DFT results

tungsten aluminum boride MAB phase; HSE06 with spin–orbit coupling; intrinsic σ/τ at 300 K 220 ×10¹⁸ per Ω m s; intrinsic σ/τ at 600 K 220 ×10¹⁸ per Ω m s; intrinsic σ/τ at 900 K 220 ×10¹⁸ per Ω m s
AgInS2 (space group Pna21); r2SCAN with spin–orbit coupling (remark: The undoped crystal's own electrons and holes change the coefficient by 10 μV/K or more up to 10¹⁸ per cm³ at 900 K, and the second set's often at heavier doping and lower temperature too. Those values hang on the gap, and on giving electrons and holes the same relaxation time. r2SCAN usually makes a gap too narrow. HSE06 gives these bands a gap of 1.61 eV); intrinsic σ/τ at 600 K 0.00048 ×10¹⁸ per Ω m s; intrinsic σ/τ at 900 K 0.021 ×10¹⁸ per Ω m s
trigonal Hg2ZnS3 (space group #156); HSE06 with spin–orbit coupling; intrinsic σ/τ at 600 K 0.00047 ×10¹⁸ per Ω m s; intrinsic σ/τ at 900 K 0.018 ×10¹⁸ per Ω m s
monoclinic AgPtF5 (space group #15); HSE06 with spin–orbit coupling; relaxation-time-normalized electrical conductivity of the undoped crystal along its most conductive axis at 900 K 0.00072 ×10¹⁸ per Ω m s; second-highest principal conductivity over scattering time at 900 K without doping 4.2e-05 ×10¹⁸ per Ω m s; σ_3/τ (undoped, 900 K) 2.5e-05 ×10¹⁸ per Ω m s
BaAg2SiSe2S2 (space group C2); r2SCAN with spin–orbit coupling; intrinsic σ/τ at 600 K 7.9e-05 ×10¹⁸ per Ω m s; intrinsic σ/τ at 900 K 0.0046 ×10¹⁸ per Ω m s
SnP2Se3S3 (space group R3); HSE06 with spin–orbit coupling; intrinsic σ/τ at 900 K 0.00083 ×10¹⁸ per Ω m s
orthorhombic ScPtP (space group #62); HSE06 with spin–orbit coupling; σ_aa/τ at zero doping and T = 300 K 23 ×10¹⁸ per Ω m s; σ_aa/τ at zero doping and T = 600 K 25 ×10¹⁸ per Ω m s; σ_aa/τ at zero doping and T = 900 K 28 ×10¹⁸ per Ω m s; undoped electrical conductivity over relaxation time along the b axis at 300 K 31 ×10¹⁸ per Ω m s; undoped electrical conductivity over relaxation time along the b axis at 600 K 34 ×10¹⁸ per Ω m s; undoped electrical conductivity over relaxation time along the b axis at 900 K 40 ×10¹⁸ per Ω m s
triclinic PdSi3P2 (space group #1); HSE06 with spin–orbit coupling; relaxation-time-normalized electrical conductivity of the undoped crystal along its most conductive axis at 300 K 0.0025 ×10¹⁸ per Ω m s; relaxation-time-normalized electrical conductivity of the undoped crystal along its most conductive axis at 600 K 0.25 ×10¹⁸ per Ω m s; relaxation-time-normalized electrical conductivity of the undoped crystal along its most conductive axis at 900 K 1.5 ×10¹⁸ per Ω m s; second-highest principal conductivity over scattering time at 300 K without doping 0.0021 ×10¹⁸ per Ω m s; second-highest principal conductivity over scattering time at 600 K without doping 0.21 ×10¹⁸ per Ω m s; second-highest principal conductivity over scattering time at 900 K without doping 1.2 ×10¹⁸ per Ω m s
trigonal SrNiTeO6 (space group #149); r2SCAN+U with spin–orbit coupling (remark: The holes are so heavy that they may hop rather than move in bands, which the calculation assumes); σ_aa/τ at zero doping and T = 900 K 9.1e-05 ×10¹⁸ per Ω m s; σ_c/τ (undoped, 900 K) 5.3e-05 ×10¹⁸ per Ω m s
monoclinic Ba2CaGa2P4 (space group #12); r2SCAN with spin–orbit coupling (remark: The undoped crystal's own electrons and holes change the coefficient by 10 μV/K or more up to 10¹⁹ per cm³ at 600 K and up to 10²⁰ at 900 K, and the second set's often at heavier doping and lower temperature too. Those values, of which some even have their sign reversed, hang on the gap, and on giving electrons and holes the same relaxation time. r2SCAN usually makes a gap too narrow. HSE06 gives these bands a gap of 0.86 eV); relaxation-time-normalized electrical conductivity of the undoped crystal along its most conductive axis at 300 K 0.00064 ×10¹⁸ per Ω m s; relaxation-time-normalized electrical conductivity of the undoped crystal along its most conductive axis at 600 K 0.23 ×10¹⁸ per Ω m s; relaxation-time-normalized electrical conductivity of the undoped crystal along its most conductive axis at 900 K 2.1 ×10¹⁸ per Ω m s; second-highest principal conductivity over scattering time at 300 K without doping 0.00022 ×10¹⁸ per Ω m s; second-highest principal conductivity over scattering time at 600 K without doping 0.066 ×10¹⁸ per Ω m s; second-highest principal conductivity over scattering time at 900 K without doping 0.52 ×10¹⁸ per Ω m s
YSbSe3 (space group P21/m); r2SCAN with spin–orbit coupling (remark: The undoped crystal's own electrons and holes change the coefficient by 10 μV/K or more up to 10¹⁸ per cm³ at 900 K, and the second set's often at heavier doping and lower temperature too. Those values hang on the gap, and on giving electrons and holes the same relaxation time. r2SCAN usually makes a gap too narrow. HSE06 gives these bands a gap of 1.27 eV); intrinsic σ/τ at 600 K 0.00031 ×10¹⁸ per Ω m s; intrinsic σ/τ at 900 K 0.014 ×10¹⁸ per Ω m s
trigonal Ca3Te2S (space group #164); HSE06 with spin–orbit coupling; intrinsic σ/τ at 900 K 5.4e-05 ×10¹⁸ per Ω m s